Simulation summary

PW91 gives Ti₂ZrHfSe₈ (#25) (remark: doubtful) a density of states within about 0.4 eV of the Fermi energy of 0.566 states/eV per atom and a spin polarization near E_F of 41.85 %. In the lab, Ni (Fm-3m) shows a shear modulus of 76 GPa (typical value), a Young's modulus of 210 GPa (approximate) and a C11 of 245 GPa (single crystal, 300 K). LDA predicts that Ni (#225) has a density of states at the Fermi level of 1.633 states/eV per atom, an average Fermi velocity of 2.981 10⁵ m/s, a spin polarization near E_F of -80.61 %, a shear modulus (VRH average) of 114.9 GPa, a polycrystalline Young's modulus (Hill) of 299.4 GPa and a stiffness matrix element C11 of 347.4 GPa.